SnSiO₄ [#31] was studied in MACE-MPA-0+D3(BJ) (machine-learned potential), where its ΔEf equals -2.3 eV/atom.
Within rev-vdW-DF2, a nanosheet of AgSb₂AlSe₅ [#156] (1 layer) is found to have a ΔEf of -0.3 eV/atom.